DFT results

- Chevrel-phase TlMo6S8: r²SCAN formation energy per atom -0.77 eV atom⁻¹
- CaCrRhO4 (Imma): r2SCAN+U formation energy per atom -2.17 eV atom⁻¹
- KAuO2 (Immm): r2SCAN+rVV10 formation energy per atom -0.91 eV atom⁻¹
- ThFe5 (P6/mmm): PBE formation energy per atom -0.05 eV atom⁻¹
- CaGa2P2 (P63/mmc): r²SCAN formation energy per atom -0.81 eV atom⁻¹
- LuIr3 (R-3m): PBE formation energy per atom -0.55 eV atom⁻¹
- Sr8NiN (P-3m1): r²SCAN formation energy per atom -0.18 eV atom⁻¹
- AgFeOF2 (Ima2): r2SCAN+U formation energy per atom -1.73 eV atom⁻¹
- KCoF4 (Cmc21): r²SCAN formation energy per atom -2.52 eV atom⁻¹
- Na2TiAs2 (Ibam): PBE formation energy per atom -0.57 eV atom⁻¹
- WCl4 (Fdd2): r²SCAN formation energy per atom -0.95 eV atom⁻¹ [experimental value: WCl4 (C2/m): formation enthalpy = -443.1 kJ/mol, or -0.9185 eV/atom (298 K)]
- Ba2Pt3Si5 (Ibam): PBE formation energy per atom -0.72 eV atom⁻¹
- K4MgCr2F11 (C2/c): r2SCAN+U formation energy per atom -3.17 eV atom⁻¹
- MoSi2-type Au2Al (I4/mmm): r²SCAN formation energy per atom -0.31 eV atom⁻¹ [experimental value: Au2Al (γ): formation enthalpy = -104.7 kJ/mol]
- LiOH·3H2O (Pm): r2SCAN+D4 formation energy per atom -1.21 eV atom⁻¹
- Li6NI2Cl (Fm-3m): r²SCAN formation energy per atom -1.15 eV atom⁻¹
- TlGa(SeO4)2 (P321): r²SCAN formation energy per atom -0.97 eV atom⁻¹
- Sc4IrPt6Ga6 (Im-3m): r²SCAN formation energy per atom -1.07 eV atom⁻¹
- CsBrCl2 (Pnma): r2SCAN+rVV10 formation energy per atom -1.33 eV atom⁻¹
- As2Te3 (Cm): r2SCAN+rVV10 formation energy per atom 0.04 eV atom⁻¹ [experimental value: As2Te3 (C2/m): formation enthalpy = -38 kJ/mol]
- TlI7 (P21/m): r2SCAN+rVV10 formation energy per atom -0.14 eV atom⁻¹
- SrNiSn3 (I4mm): PBE formation energy per atom -0.43 eV atom⁻¹
- ZnCN2 (R-3m): HSE06 formation energy per atom -0.01 eV atom⁻¹
- La2Cu2In (P4/mbm): PBE formation energy per atom -0.35 eV atom⁻¹